Computed values

- bilayer of α-In2Se3 (fourfold side up) on α-In2Se3 (fourfold side down) midway between AbBcA BaCcB and AbBcA CbAaC stacking, in-plane lattice strained -1% along both axes, site letters run upward, cations lowercase and anions uppercase: rev-vdW-DF2 (remark: not checked against measurements; a layer's own planes slip at some shifts, so it may keep its form only by symmetry; sensitive to the choice of valence shells) energy relative to AbBcA BaCcB stacking 22.20 meV per unit cell, interlayer spacing between the facing atomic planes 3.087 Å
- bilayer of α-In2Se3-type Ga2Se3 (fourfold side up) on α-In2Se3-type Ga2Se3 (fourfold side down) midway between AbBcA BaCcB and AbBcA CbAaC stacking, sites labeled bottom to top, uppercase for anions and lowercase for cations: r2SCAN+rVV10 (remark: not checked against measurements) energy relative to AbBcA BaCcB stacking 16.59 meV per unit cell, interlayer spacing between the facing atomic planes 3.354 Å